Relaxed structures from a DFT study of Ta substituting for Ir at the Σ3 (112)[1-10] symmetric tilt grain boundary in CsCl-type IrAl

They can include metastable forms and reference structures, such as a clean host or a free molecule. Learned potentials proposed many of the starting structures, and made any amorphous part.

A slab (Al80Ir79Ta), relaxed in r2SCAN with the first 24 atoms held:
160
Lattice="8.4672 5.1851 0 -8.4672 5.1851 0 0 0 36.31" pbc="T T F"
Al -0.002 0.932 17.431
Ir -4.236 3.514 17.407
Ir -0.002 3.514 17.407
Ir 4.231 3.514 17.407
Al -4.236 6.117 17.431
Al -0.002 6.117 17.431
Al 4.231 6.117 17.431
Ir -0.002 8.699 17.407
Ir -2.119 1.817 18.763
Ir 2.114 1.817 18.763
Al -6.353 4.407 18.77
Al -2.119 4.407 18.77
Al 2.114 4.407 18.77
Al 6.348 4.407 18.77
Ir -2.119 7.002 18.763
Ir 2.114 7.002 18.763
Al -0.002 0.924 20.101
Ir -4.236 3.503 20.126
Ir -0.002 3.503 20.126
Ir 4.231 3.503 20.126
Al -4.236 6.109 20.101
Al -0.002 6.109 20.101
Al 4.231 6.109 20.101
Ir -0.002 8.688 20.126
Al -6.35 5.966 6.499
Al -2.116 5.966 6.499
Al 2.117 5.966 6.499
Al 6.351 5.966 6.499
Ir -2.118 3.369 6.651
Ir 2.116 3.369 6.651
Ir -2.118 8.555 6.652
Ir 2.116 8.554 6.651
Al -4.236 4.299 7.505
Al -0.002 4.299 7.505
Al 4.231 4.299 7.505
Al -0.002 9.484 7.505
Ir 0 1.657 7.675
Ir -4.234 6.842 7.675
Ir 0 6.843 7.675
Ir 4.234 6.842 7.675
Al -2.12 2.575 8.923
Al 2.114 2.575 8.923
Al -2.12 7.76 8.923
Al 2.114 7.76 8.923
Ir -6.354 5.171 8.963
Ir -2.121 5.171 8.963
Ir 2.113 5.171 8.963
Ir 6.347 5.171 8.963
Al -0.004 0.876 10.07
Al -4.237 6.061 10.07
Al -0.004 6.061 10.07
Al 4.23 6.061 10.07
Ir -4.238 3.474 10.155
Ir -0.004 3.474 10.155
Ir 4.229 3.475 10.155
Ir -0.004 8.66 10.155
Al -6.354 4.333 11.349
Al -2.12 4.333 11.349
Al 2.114 4.333 11.349
Al 6.347 4.333 11.349
Ir -2.121 1.738 11.372
Ir 2.113 1.738 11.371
Ir -2.121 6.923 11.371
Ir 2.113 6.923 11.371
Ir -0.004 0.031 12.587
Al -4.237 2.62 12.553
Al -0.003 2.62 12.553
Al 4.23 2.62 12.553
Ir -4.238 5.216 12.586
Ir -0.004 5.216 12.586
Ir 4.229 5.216 12.587
Al -0.003 7.805 12.553
Ir -2.12 3.487 13.798
Ir 2.113 3.487 13.797
Al -6.354 6.077 13.802
Al -2.12 6.077 13.802
Al 2.113 6.077 13.802
Al 6.347 6.077 13.802
Ir -2.12 8.672 13.797
Ir 2.113 8.672 13.798
Ir -0.003 1.771 14.999
Al -4.237 4.363 15.017
Al -0.003 4.363 15.017
Al 4.231 4.363 15.018
Ir -4.237 6.955 14.999
Ir -0.003 6.955 14.999
Ir 4.23 6.956 14.999
Al -0.003 9.548 15.018
Ir -6.353 5.231 16.248
Ir -2.12 5.231 16.248
Ir 2.114 5.231 16.248
Ir 6.348 5.231 16.248
Al -2.119 2.633 16.271
Al 2.115 2.633 16.271
Al -2.119 7.818 16.271
Al 2.114 7.818 16.271
Al -2.12 2.626 21.269
Al 2.114 2.627 21.267
Ir -6.353 5.228 21.279
Ir -2.119 5.223 21.287
Ir 2.114 5.228 21.279
Ir 6.348 5.228 21.281
Al -2.12 7.812 21.268
Al 2.115 7.812 21.267
Ir -0.005 1.757 22.536
Al 4.231 4.35 22.506
Al -4.237 4.351 22.513
Al -0.004 4.351 22.513
Ir -4.237 6.941 22.535
Ir -0.003 6.941 22.536
Ir 4.232 6.942 22.536
Al -0.004 9.534 22.505
Ir -2.121 3.48 23.745
Ir 2.112 3.487 23.727
Al -6.35 6.07 23.737
Al -2.12 6.074 23.744
Al 2.109 6.07 23.737
Ir -2.121 8.675 23.725
Ir 2.114 8.672 23.727
Al 6.347 6.076 23.759
Ir -0.002 0.004 24.931
Ir -4.233 5.191 24.949
Ir -0.01 5.19 24.949
Ir 4.227 5.191 24.932
Al -4.231 2.604 24.972
Al -0.01 2.604 24.971
Al 4.235 2.614 24.976
Al -0.009 7.798 24.976
Ir 2.128 1.743 26.148
Ir 2.095 6.929 26.149
Ir -2.121 1.711 26.219
Al -6.359 4.323 26.229
Al -2.12 4.323 26.233
Al 2.117 4.323 26.229
Ir -2.122 6.946 26.155
Al 6.345 4.346 26.252
Al 0.047 0.846 27.325
Al 4.18 6.032 27.328
Ir -4.256 3.43 27.374
Ir 0.013 3.428 27.372
Ir 4.267 3.486 27.385
Al -4.231 6.046 27.377
Al -0.011 6.046 27.377
Ir -0.046 8.671 27.385
Ir -6.322 5.107 28.629
Ir -2.12 5.13 28.61
Ir 2.08 5.106 28.629
Al 2.099 2.524 28.724
Al -2.123 7.657 28.733
Al 2.125 7.708 28.723
Al -2.124 2.74 28.875
Ta 6.349 5.262 29.014
Ir -0.08 1.452 29.638
Ir 4.303 6.636 29.642
Ir -4.261 6.848 29.667
Ir 0.015 6.847 29.667
Al -4.214 4.273 29.805
Al -0.029 4.269 29.805
Al 3.915 4.119 30.002
Al 0.311 9.304 30.001

A slab (Al80Ir79Ta), relaxed in r2SCAN with the first 24 atoms held:
160
Lattice="8.4672 5.1851 0 -8.4672 5.1851 0 0 0 36.31" pbc="T T F"
Al -0.002 0.932 17.431
Ir -4.236 3.514 17.407
Ir -0.002 3.514 17.407
Ir 4.231 3.514 17.407
Al -4.236 6.117 17.431
Al -0.002 6.117 17.431
Al 4.231 6.117 17.431
Ir -0.002 8.699 17.407
Ir -2.119 1.817 18.763
Ir 2.114 1.817 18.763
Al -6.353 4.407 18.77
Al -2.119 4.407 18.77
Al 2.114 4.407 18.77
Al 6.348 4.407 18.77
Ir -2.119 7.002 18.763
Ir 2.114 7.002 18.763
Al -0.002 0.924 20.101
Ir -4.236 3.503 20.126
Ir -0.002 3.503 20.126
Ir 4.231 3.503 20.126
Al -4.236 6.109 20.101
Al -0.002 6.109 20.101
Al 4.231 6.109 20.101
Ir -0.002 8.688 20.126
Al -6.342 5.947 6.5
Al 2.101 5.947 6.499
Al -2.12 6.047 6.591
Al 6.347 6.211 6.582
Ir 2.137 3.359 6.675
Ir -2.12 3.484 6.651
Ir 2.091 8.543 6.675
Al -4.256 4.294 7.511
Al 0.015 4.292 7.513
Al 4.252 4.245 7.573
Al -0.028 9.428 7.572
Ir 0.003 1.624 7.668
Ir 4.222 6.813 7.666
Ir -4.224 6.858 7.703
Ir -0.016 6.858 7.703
Al -2.12 7.792 8.746
Al -2.121 2.593 8.917
Al 2.106 2.572 8.942
Ir 6.346 5.125 8.887
Al 2.118 7.758 8.943
Ir -6.361 5.167 8.977
Ir -2.122 5.177 8.987
Ir 2.118 5.168 8.977
Al -0.015 0.869 10.074
Ir -0.004 3.466 10.149
Al -4.233 6.057 10.085
Al -0.009 6.056 10.085
Al 4.241 6.055 10.074
Ir -4.238 3.466 10.15
Ir 4.244 3.465 10.156
Ir -0.021 8.65 10.156
Al 6.346 4.333 11.332
Ir -2.121 1.736 11.367
Ir 2.115 1.735 11.376
Al -6.361 4.325 11.351
Al -2.12 4.333 11.359
Al 2.121 4.325 11.351
Ir -2.121 6.926 11.362
Ir 2.109 6.92 11.377
Ir -0.008 0.027 12.581
Al -4.237 2.617 12.554
Al -0.004 2.617 12.554
Al 4.235 2.615 12.554
Ir -4.24 5.208 12.586
Ir -0.002 5.208 12.587
Ir 4.232 5.213 12.582
Al -0.009 7.8 12.555
Ir -2.12 3.488 13.804
Ir 2.115 3.485 13.799
Al -6.355 6.073 13.804
Al -2.12 6.08 13.791
Al 2.114 6.074 13.804
Al 6.346 6.078 13.801
Ir -2.121 8.674 13.796
Ir 2.11 8.669 13.799
Ir -0.003 1.768 14.998
Al -4.236 4.362 15.019
Al -0.004 4.362 15.019
Al 4.231 4.361 15.017
Ir -4.236 6.953 14.997
Ir -0.005 6.954 14.999
Ir 4.23 6.953 14.998
Al -0.004 9.546 15.017
Ir -6.353 5.23 16.248
Ir -2.12 5.234 16.25
Ir 2.114 5.23 16.249
Ir 6.347 5.231 16.248
Al -2.12 2.633 16.273
Al 2.115 2.631 16.271
Al -2.12 7.818 16.27
Al 2.114 7.817 16.271
Al -2.12 2.622 21.267
Al 2.113 2.625 21.268
Ir -6.354 5.225 21.283
Ir -2.12 5.224 21.268
Ir 2.115 5.225 21.283
Ir 6.348 5.228 21.279
Al -2.12 7.815 21.269
Al 2.116 7.81 21.268
Ir -0.002 1.752 22.537
Al -4.238 4.346 22.511
Al -0.002 4.347 22.511
Al 4.232 4.351 22.518
Ir -4.242 6.939 22.532
Ir 0.002 6.939 22.532
Ir 4.229 6.936 22.537
Al -0.005 9.536 22.518
Ir -2.121 3.474 23.724
Ir 2.112 3.486 23.729
Al -2.12 6.05 23.687
Ir -2.121 8.675 23.721
Ir 2.113 8.67 23.73
Al -6.356 6.07 23.76
Al 2.116 6.07 23.76
Al 6.347 6.065 23.754
Ir -4.234 5.184 24.94
Ir -0.009 5.184 24.94
Ir -0.007 0.005 24.961
Al -4.239 2.596 24.976
Al -0.002 2.596 24.975
Al 4.212 2.61 24.968
Ir 4.232 5.19 24.961
Al 0.013 7.794 24.968
Ir -2.122 6.91 26.052
Ir -2.121 1.716 26.194
Ir 2.114 1.743 26.174
Al -6.344 4.329 26.227
Al -2.121 4.304 26.219
Al 2.102 4.33 26.227
Ir 2.109 6.928 26.175
Al 6.346 4.353 26.295
Al -0.025 0.835 27.428
Ir -4.241 3.427 27.361
Ir -0.002 3.427 27.361
Ir 4.208 3.452 27.376
Al -4.23 6.015 27.403
Al -0.015 6.015 27.402
Al 4.248 6.02 27.429
Ir 0.014 8.638 27.375
Al -2.122 7.597 28.347
Ir -6.307 5.15 28.61
Ir -2.122 5.052 28.599
Ir 2.06 5.153 28.611
Al -2.121 2.525 28.782
Al 2.139 2.542 28.898
Al 2.084 7.729 28.9
Ir 6.339 4.871 29.028
Ir -0.03 1.663 29.681
Ir 4.254 6.85 29.683
Al -4.248 4.287 29.813
Al 0 4.286 29.813
Ir -4.025 6.921 29.779
Ir -0.217 6.922 29.781
Al 3.975 4.291 29.929
Al 0.244 9.48 29.933
Ta -2.122 8.214 30.831

A slab (Al80Ir79Ta), relaxed in r2SCAN with the first 24 atoms held:
160
Lattice="8.4672 5.1851 0 -8.4672 5.1851 0 0 0 36.31" pbc="T T F"
Al -0.002 0.932 17.431
Ir -4.236 3.514 17.407
Ir -0.002 3.514 17.407
Ir 4.231 3.514 17.407
Al -4.236 6.117 17.431
Al -0.002 6.117 17.431
Al 4.231 6.117 17.431
Ir -0.002 8.699 17.407
Ir -2.119 1.817 18.763
Ir 2.114 1.817 18.763
Al -6.353 4.407 18.77
Al -2.119 4.407 18.77
Al 2.114 4.407 18.77
Al 6.348 4.407 18.77
Ir -2.119 7.002 18.763
Ir 2.114 7.002 18.763
Al -0.002 0.924 20.101
Ir -4.236 3.503 20.126
Ir -0.002 3.503 20.126
Ir 4.231 3.503 20.126
Al -4.236 6.109 20.101
Al -0.002 6.109 20.101
Al 4.231 6.109 20.101
Ir -0.002 8.688 20.126
Al -6.35 5.965 6.5
Al -2.116 5.965 6.5
Al 2.117 5.965 6.5
Al 6.351 5.965 6.5
Ir -2.118 3.369 6.652
Ir 2.115 3.369 6.652
Ir -2.118 8.554 6.652
Ir 2.115 8.554 6.652
Al -4.236 4.298 7.505
Al -0.003 4.298 7.505
Al 4.231 4.298 7.505
Al -0.003 9.483 7.505
Ir 0 1.657 7.676
Ir -4.234 6.842 7.676
Ir 0 6.842 7.676
Ir 4.233 6.842 7.676
Al -2.12 2.574 8.923
Al 2.114 2.574 8.923
Al -2.12 7.76 8.923
Al 2.114 7.76 8.923
Ir -6.354 5.171 8.963
Ir -2.121 5.171 8.963
Ir 2.113 5.171 8.963
Ir 6.346 5.171 8.963
Al -0.004 0.876 10.071
Al -4.237 6.061 10.071
Al -0.004 6.061 10.071
Al 4.23 6.061 10.071
Ir -4.238 3.474 10.155
Ir -0.004 3.474 10.155
Ir 4.229 3.474 10.155
Ir -0.004 8.659 10.155
Al -6.354 4.332 11.349
Al -2.12 4.332 11.349
Al 2.113 4.332 11.349
Al 6.347 4.332 11.349
Ir -2.121 1.737 11.372
Ir 2.112 1.737 11.372
Ir -2.121 6.922 11.372
Ir 2.112 6.922 11.372
Ir -0.004 0.03 12.587
Al -4.237 2.619 12.553
Al -0.003 2.619 12.553
Al 4.23 2.619 12.553
Ir -4.238 5.215 12.587
Ir -0.004 5.215 12.587
Ir 4.229 5.215 12.587
Al -0.003 7.804 12.553
Ir -2.12 3.487 13.798
Ir 2.113 3.487 13.798
Al -6.354 6.077 13.803
Al -2.12 6.077 13.802
Al 2.113 6.077 13.802
Al 6.347 6.077 13.803
Ir -2.12 8.672 13.798
Ir 2.113 8.672 13.798
Ir -0.003 1.77 14.999
Al -4.237 4.362 15.018
Al -0.003 4.363 15.018
Al 4.23 4.363 15.018
Ir -4.237 6.955 14.999
Ir -0.004 6.955 14.999
Ir 4.23 6.955 14.999
Al -0.003 9.548 15.018
Ir -6.353 5.231 16.248
Ir -2.12 5.231 16.248
Ir 2.114 5.231 16.248
Ir 6.348 5.231 16.248
Al -2.12 2.633 16.272
Al 2.114 2.633 16.272
Al -2.12 7.818 16.272
Al 2.114 7.818 16.272
Al -2.117 2.627 21.268
Al 2.115 2.624 21.27
Ir -6.354 5.227 21.28
Ir -2.118 5.227 21.279
Ir 2.113 5.224 21.284
Ir 6.348 5.226 21.28
Al -2.119 7.808 21.264
Al 2.111 7.81 21.269
Ir 0 1.754 22.538
Al -4.238 4.345 22.501
Al -0.005 4.349 22.519
Al 4.229 4.349 22.513
Ir -4.237 6.937 22.535
Ir -0.006 6.935 22.539
Ir 4.229 6.937 22.529
Al -0.003 9.533 22.513
Ir -2.118 3.483 23.723
Ir 2.113 3.482 23.73
Al 2.114 6.066 23.749
Al 6.345 6.072 23.743
Ir -2.121 8.668 23.713
Ir 2.105 8.668 23.725
Al -6.351 6.073 23.758
Al -2.119 6.068 23.76
Ir -4.245 5.163 24.921
Al 4.226 7.77 24.945
Ir 0.004 0.006 24.95
Al 0.008 2.597 24.979
Al 4.218 2.606 24.977
Ir -0.003 5.183 24.964
Ir 4.232 5.167 24.969
Al -0.019 7.775 24.981
Ir -2.111 1.748 26.163
Ir 2.145 1.754 26.187
Al -6.389 4.318 26.242
Al -2.104 4.34 26.242
Al 2.13 4.312 26.236
Al 6.405 4.352 26.165
Ir -2.183 6.945 26.155
Ir 2.095 6.923 26.158
Ir -4.237 3.399 27.335
Al -4.247 5.847 27.336
Al -0.024 0.826 27.423
Ir -0.008 3.433 27.377
Al -0.027 6.033 27.426
Al 4.213 6.064 27.366
Ir -0.018 8.607 27.382
Ta 4.397 3.307 27.747
Ir 2.179 5.039 28.621
Ir 6.22 4.95 28.625
Ir -6.339 5.114 28.648
Ir -2.143 5.131 28.668
Al -2.147 2.569 28.767
Al 2.151 7.741 28.758
Al 1.944 2.542 29.003
Ir -4.276 6.921 29.601
Al -2.008 7.767 29.596
Ir -0.131 1.587 29.706
Ir 0.138 6.783 29.721
Ir 4.242 6.778 29.68
Al -4.244 4.187 29.785
Al -0.054 4.234 29.833
Al 0.087 9.407 29.852
Al 4.064 4.338 30.215
